crystal & symmetry & theory & bulk modulus B$_{0}$ [GPa] \\
\hline
Ca$_{2}$STe & R$\bar{3}$m & r2SCAN meta-GGA & 49 \\
WRu3 & P4/mmm & DFT (PBEsol) & 334 \\
Y$_{2}$HfN$_{3}$ & P$\bar{3}$m1 & PET-OMAD-S (machine-learned potential) & 198 \\
Ti6TaAlC4 & P-6m2 & DFT (PBEsol) & 179 \\
TaW$_{2}$N$_{3}$ & P4/mmm & WC & 351 \\
BaAl2Ge2O8 & P-3 & DFT (PBEsol) & 82 \\
Sc$_{4}$GeSe$_{2}$P & P2/m & MACE-MPA-0 (machine-learned potential) & 72 \\
NaAu$_{3}$ZrSe$_{4}$ & P$\bar{4}$3m & DFT (PBEsol) & 46 \\
Cu2MnZrTe4 & Fmm2 & SevenNet-0 (machine-learned potential) & 47 \\
BeMg$_{3}$Te$_{3}$S & Cm & PET-OMat-S (machine-learned potential) & 43 \\
ZrAlC$_{2}$ & P4/mmm & PET-OMat-S (machine-learned potential) & 182 \\
WRu$_{3}$Co$_{2}$ & P$\bar{6}$m2 & DFT (PBEsol) & 295 \\